Calculated properties

With SCAN, we obtain for a neutral Te vacancy (next to 1 Ga and 5 In) in In2GaTe2Se (space group I4mm) (30-atom cell, from the pure elements) (remark: doubtful: it includes the strain energy of another functional's geometry) an E_form of 0.99 eV. With DFT-PBEsol, we obtain for a Zr-for-Ta substitution in HfTa₂Nb₂C₅ (space group R3̄m) (1 of 8 replaced) a substitution energy of -0.67 eV. Calculations on TiHfCN (space group P4mm) with DFT-HSE06 yield a DOS near EF (about ±0.4 eV) of 0.221 states/eV per atom. With mTASK, we obtain for the (100) surface plane of ordered Mg₀.₂Cd₀.₈O (space group I4̄) (film thickness 7.8 Å) a theoretical energy band gap of 1.06 eV. With DFT-PBEsol, we obtain for the (010) surface plane of RbSnCl₃ (rubidium tin trichloride) (space group Amm2) (film thickness 19.0 Å) (remark: doubtful: the cells may differ in a second way, such as a distortion that only some of them made, so their differences needn't come from the stated change) an electron affinity (EA) of 3.23 eV. Calculations on Cs₂SnCl₃Br (space group I4mm) with mBEEF yield a theoretical widest gap in the density of states around EF of 1.860 eV and a theoretical energy of the lowest unoccupied state relative to the highest occupied state of 1.860 eV. With DFT-HSE06, we obtain for the (110) surface plane of GdCu (space group Pm3̄m) (film thickness 7.3 Å) a vacuum work function of 3.16 eV. Calculations on the (112̄0) surface plane of NiAs-type cobalt monoantimonide (film thickness 5.7 Å) with DFT-PBEsol yield a net magnetic moment μ of 0.19 μ_B/atom. With DFT-r2SCAN, we obtain for the (100) surface of W3Mo (space group P4/nmm) (7.9 Å film) (remark: doubtful: the cells may differ in a second way, such as a distortion that only some of them made, so their differences needn't come from the stated change) a vacuum work function of 4.10 eV. Calculations on a neutral Ir monovacancy (5-fold site) in LaIr₂GeP (space group P4/nmm) (pure-element reservoirs, 30-atom supercell) with DFT-r2SCAN yield an E_form of 1.37 eV. With DFT-PBEsol, we obtain for a neutral In monovacancy in InGa₂AlSb₄ (space group P4̄2m) (pure-element reservoirs, 32-atom supercell) an E_form of 2.19 eV. With DFT-r2SCAN, we obtain for an In-for-Au substitution in Pd₉Au₂Ag (space group P4/mmm) (1 of 4 replaced) a DOS near EF (about ±0.4 eV) of 0.958 states/eV per atom. Calculations on a neutral As monovacancy in InGa₂N₂As (space group P3m1) (pure-element reservoirs, 24-atom supercell) with PET-OMat-S (machine-learned potential) yield an E_form of 0.97 eV. Calculations on Ca2ScBiO6 (space group P21/c) with OFR2 yield a theoretical widest gap in the density of states around EF of 2.303 eV and a theoretical energy of the lowest unoccupied state relative to the highest occupied state of 2.303 eV. Calculations on a Si-for-P substitution (next to 1 B) in GaBPSb (space group Cm) (1 of 6 replaced) with EV93 yield a DOS near EF (about ±0.4 eV) of 0.115 states/eV per atom. Calculations on BaPd₂Au₄ (space group I4/mmm) with DFT-r2SCAN yield a formation energy from the elements of -0.43 eV atom⁻¹. With DFT-r2SCAN, we obtain for a neutral Ca monovacancy in Ca₆HfS₈ (space group Fm3̄m) (supercell of 30 atoms) an average outward breathing displacement of the defect's nearest neighbours of 0.051 Å and a maximum displacement of a host atom from its unrelaxed position of 0.076 Å. With DFT-PBEsol, we obtain for the (110) surface plane of CrFeSb₄ (space group P2/m) (film thickness 5.5 Å) a specific surface energy of 0.62 J/m2. With DFT-HSE06, we obtain for the (010) surface plane of Cs₄RuO₄ (space group C2/m) (film thickness 9.9 Å) an ionization energy of 3.66 eV. Calculations on Hf4Ni4Al2SbAs (space group I-4) with TASK yield a directionally averaged hole effective mass (harmonic mean) of 0.732 m0. Calculations on Y₂Sb₄O₈BrCl (space group I4/mmm) with DFT-r2SCAN yield a formation energy from the elements of -2.24 eV atom⁻¹. With r2SCAN+rVV10, we obtain for an Al-for-Sn substitution (site 1 of 2) in Mn₂FeSn₃ (space group Cmmm) (1 of 18 replaced) (remark: doubtful: it includes the strain energy of another functional's geometry) a substitution energy of 0.19 eV. Calculations on a Si-for-As substitution in Sr₂YAsO₆ (space group R3̄) (1 of 4 replaced) with DFT-r2SCAN yield a cell parameter a of 5.675 Å, a c-axis lattice parameter of 13.82 Å, an average bond length at the dopant site (6 nearest neighbors) of 1.799 Å and a change in average atomic volume of -0.630 %. With PET-MAD-S 1.6 (machine-learned potential), we obtain for LaRhSn3 (space group I4mm) an elastic modulus C44 of 16.14 GPa, a Hill-averaged Poisson ratio of 0.365, a polycrystalline longitudinal sound velocity of 3.544 km/s, a S-wave velocity of the polycrystalline material of 1.632 km/s and a Debye temperature ΘD from the average sound velocity of 187.4 K. With DFT-r2SCAN, we obtain for BaSr₃S₂H₄ (space group Cm) (remark: doubtful) a conduction-band effective mass of 0.66 m0. With PBEsol+DMFT, we obtain for Cu₄Ni₂SiGeO₁₀ (space group Cm) a largest paramagnetic-state d-shell local moment at long times of 1.886 Bohr magnetons and a max. d-shell μ_inst of 1.916 Bohr magnetons. Calculations on a neutral Ta monovacancy in Ti₂TaRu₄Al (space group R3m) (pure-element reservoirs, 32-atom supercell) with PET-OMat-S (machine-learned potential) yield an E_form of 3.91 eV. With DFT-r2SCAN, we obtain for a thin (101)-oriented layer of PtAl₄Ge (thickness t ≈ 14 Å (ordered-cell indices)) (remark: doubtful) a vacuum work function of 4.01 eV. With DFT (LDA), we obtain for a Bi-for-S substitution (site 3 of 4) in RbNbS₃ (space group Cm) (1 of 18 replaced) (remark: doubtful: it includes the strain energy of another functional's geometry) a substitution energy of 2.05 eV. Calculations on the (112̄0) surface plane of MnPbTeO₆ (space group P312) (film thickness 10.2 Å) with HLE16 (remark: not the ground state) yield an ionization energy of 8.17 eV. Calculations on Ti₅RhCo₄ (space group P4/mmm) with DFT-r2SCAN yield a DOS near EF (about ±0.2 eV) of 0.713 states/eV per atom, a spin polarization around the Fermi energy of 53.03 % and a max. atomic spin moment ms of 1.387 Bohr magnetons. With DFT-PBEsol, we obtain for the (110) surface plane of Ti₅Fe₄Rh (space group P4/mmm) (film thickness 6.2 Å) a mean nearest-neighbour distance of 2.476 Å, a slab thickness d between the centres of the outermost atoms of 4.315 Å and a smallest interatomic separation of 2.381 Å.